Formula & Symmetry & Functional & Optical constant k of the film at 193 nm & Film refractive index at 193 nm \\
\hline
RuCoB$_2$ & Cmcm & r2SCAN, with independent particles & 1.97 & 2.22 \\